DFT results

## Rb₃Ga₁₀Sb₇ [I4₁md]
r2SCAN+rVV10 results
magnetization M: 0.00 μB/atom

## Pb3Se2S [Pmmn]
r2SCAN+rVV10 results
magnetization M: 0.00 μB/atom

## Nb₁₅TcC₁₆ [I4mm]
r2SCAN meta-GGA results
bulk modulus B0: 284 GPa

## Sc₂GaAlO₆ [P2₁/c], F interstitial
r2SCAN, against HSE06's band edges results
donor ionisation energy (EC − ED): 3.95 eV
EA − EV: 2.72 eV
depth of the deepest CTL from the closest band edge: 2.72 eV